DFT results

According to hybrid DFT (HSE06), orthorhombic CuKTb2Te4 in Cmcm (remark: with a line 84% as strong at 53 cm⁻¹) has a frequency of the highest-intensity Raman-active mode at the HSE06 level of 142 cm^-1.
According to hybrid DFT (HSE06), orthorhombic RbScTe3Zn in Cmcm (remark: with a line 67% as strong at 84 cm⁻¹) has a frequency of the highest-intensity Raman-active mode at the HSE06 level of 132 cm^-1.
At the hybrid DFT (HSE06) level, Fe2TiO5 in Cmcm (remark: with a line 91% as strong at 347 cm⁻¹) shows a frequency of the highest-intensity Raman-active mode at the HSE06 level of 671 cm^-1.
At the HSE06+D3 level, chalcopyrite Ga0.5Al0.5N (remark: with a line 95% as strong at 613 cm⁻¹) shows a frequency of the highest-intensity Raman-active mode at the HSE06 level of 679 cm^-1.
According to hybrid DFT (HSE06), rhombohedral Ba2HgO3 in R-3m (remark: with a line 95% as strong at 658 cm⁻¹) has a frequency of the highest-intensity Raman-active mode at the HSE06 level of 186 cm^-1.
According to HSE06+D3, orthorhombic Cs2SnTe4 in Pnma (remark: with a line 72% as strong at 157 cm⁻¹) has a frequency of the highest-intensity Raman-active mode at the HSE06 level of 126 cm^-1.
At the hybrid DFT (HSE06) level, tetragonal Ba5Bi3F in I4/mcm (remark: with a line 76% as strong at 69 cm⁻¹) shows a frequency of the highest-intensity Raman-active mode at the HSE06 level of 131 cm^-1.
According to hybrid DFT (HSE06), trigonal AsNiO3 in P-31m has a frequency of the highest-intensity Raman-active mode at the HSE06 level of 852 cm^-1, a dS/dΩ of the strongest Raman line with ω > 50 cm⁻¹ (HSE06) of 584.2 10⁻⁹ per cm and steradian, a total Raman scattering efficiency above 50 cm⁻¹ (HSE06, LO modes excluded) of 1293.6 10⁻⁹ per cm and steradian, an integrated intensity of the strongest Raman mode normalized to the total spectral area, calculated with HSE06 of 45 % and an ω_max(Γ) in HSE06 without LO-TO splitting of 852 cm^-1.
At the hybrid DFT (HSE06) level, orthorhombic LaTiO3 in Pnma (remark: with a line 74% as strong at 315 cm⁻¹) shows a frequency of the highest-intensity Raman-active mode at the HSE06 level of 654 cm^-1.
According to hybrid DFT (HSE06), pyrochlore Gd2O7Sn2 (remark: with a line 98% as strong at 306 cm⁻¹) has a frequency of the highest-intensity Raman-active mode at the HSE06 level of 501 cm^-1.
According to hybrid DFT (HSE06), trigonal Gd2O2Se in P-3m1 (remark: with a line 88% as strong at 104 cm⁻¹) has a frequency of the highest-intensity Raman-active mode at the HSE06 level of 399 cm^-1.
At the HSE06+D3 level, orthorhombic BCsLi2S3 in Pnma (remark: with a line 67% as strong at 64 cm⁻¹) shows a frequency of the highest-intensity Raman-active mode at the HSE06 level of 57 cm^-1.
According to hybrid DFT (HSE06), zircon GeO4Th (remark: with a line 93% as strong at 776 cm⁻¹) has a frequency of the highest-intensity Raman-active mode at the HSE06 level of 838 cm^-1.